A surface Ru atom (bonded to 9 Ru, and to 2 C of the adsorbate; level with the adsorbate-free surface's top heavy atom) beside intact adsorbed benzotriazole on adsorbate-free Ru (0001) facet (surface coverage 0.99 nm⁻²) was studied in r²SCAN ΔSCF on r²SCAN+rVV10 geometries (remark: its lab check passed, but had no case like this), where its Ru 3d5/2 core-level binding energy relative to EF (calibrated against one experimental peak) equals 279.67 eV, its EB(Ru 3d5/2) − EB(substrate Ru 3d5/2) equals -0.33 eV, its initial-state contribution to the Ru 3d5/2 core-level shift relative to the substrate peak equals -0.35 eV and its final-state relaxation term in BE(Ru 3d5/2) − BE(substrate Ru 3d5/2) equals 0.02 eV.